Task: estimate the r2SCAN result for NaSrAu2In2 in Pmn21.
Answer: magnetic moment 0.00 μ_B/atom